r2SCAN meta-GGA run on Sr3Au2Al3 (Cmcm) finished: L* = 75, CIELAB a* (+ red, − green) = 3, CIE b* = 2, C*ab = 4
r2SCAN meta-GGA run on Sc₂PtGa₃ (Pmm2) finished: computed band gap = 0.00 eV